Simulation summary

## amorphous indium zinc oxide with an atomic In:Zn ratio of 1:1, O atom (bonded to 3 In; to 3 In and 1 Zn without the defect; 2.93 Å from the defect) at interstitial H (charge +1; as a hydroxyl; nearest metals Zn at 2.4 Å, In at 2.5 Å, Zn at 2.6 Å, In at 2.6 Å and In at 2.7 Å)
LAK on r2SCAN geometries results
remark: such values missed their lab check; a learned potential made the glass
electric quadrupole coupling constant C_Q of the O-17 nucleus: 3.81 MHz

## gas-phase reaction Hf(CH3O)(MeCp)2(CH3) + HOSiH2OSiH2OH → Hf(OSiH2OSiH2OH)(MeCp)2(CH3) + CH3OH, second reactant: a molecular model of a pair of neighbouring silanols; surface modeled: silica
PW6B95-D3(BJ)//ωB97X-D3(BJ) results
remark: not checked against measurements; a proton relay through the neighboring OH wasn't searched, and can be far lower
H(TS) − H(separated reactants) at 298 K on the singlet (S = 0) surface: -28.3 kJ/mol

## otherwise H-terminated 4H-SiC(11-20), reaction SiHCl3(g) → SiHCl2* + Cl* (dissociative adsorption; SiHCl2 goes to the C atom and Cl to the Si atom) at two bonded surface atoms (bare Si and bare C), in-plane supercell area 1.07 nm²
r2SCAN+rVV10 results
remark: this method missed its lab check on barriers
forward reaction barrier from the adsorbed state: 0.09 eV
energy of the transition state above the separated reactants: -0.41 eV
backward reaction barrier: 1.99 eV
energetic span of the reaction path (largest rise from any state to a later one): 0.09 eV

## amorphous In-Ga oxide (In:Ga = 1:1), O atom (bonded to 2 In and 2 Ga at 2.00 to 2.21 Å), defect-free, quenched sample 2
HSE06 on r2SCAN geometries results
remark: such values missed their lab check; a learned potential made the glass; the sign means little, as η is near 1
electric quadrupole coupling constant C_Q of the O-17 nucleus: 2.52 MHz